{"compound": "CuAg8", "space_group": "C2/m", "method": "DFT (r2SCAN)", "absorption of a small sphere in water (400 to 700 nm) [μm²/μm³]": 50, "absorption of a small sphere in water (700 to 1350 nm) [μm²/μm³]": 0.40}
{"compound": "ZrNiRuZn", "space_group": "Pmmm, no. 47", "method": "DFT (r2SCAN)", "absorption of a small sphere in water (400 to 700 nm) [μm²/μm³]": 11, "absorption of a small sphere in water (700 to 1350 nm) [μm²/μm³]": 3.2}